* orthorhombic yttrium scandate (space group Pnma): SevenNet-0 (machine-learned potential) energy relative to the P2/m structure -96.08 meV/atom
* tetragonal Fe₃Mn (space group P4/mmm): PW91 (remark: doubtful: it includes the strain energy of another functional's geometry) energy relative to the P2/m structure -9.63 meV/atom
* CsCl-type WTa: revPBE (remark: doubtful: it includes the strain energy of another functional's geometry) energy relative to the P2/m structure -46.19 meV/atom
* tetragonal NbTiN₂ (space group I4₁/amd): DFT (PBEsol) (remark: doubtful: it includes the strain energy of another functional's geometry) energy relative to the P2/m structure 5.02 meV/atom